Calculated properties

Crystal & Space group & Method & Formation energy [eV per atom] \\
\hline
calcium gallium aluminum germanide (Ca3GaAlGe2) & Imm2 & r2SCAN meta-GGA & -0.66 \\